monoclinic Ag2CdSn (P2_1/m) by PET-MAD-S 1.6 (machine-learned potential) -> B_0 70 GPa
face-centered cubic Ag by WC -> B_0 114 GPa; vs expt.: bulk modulus 102 GPa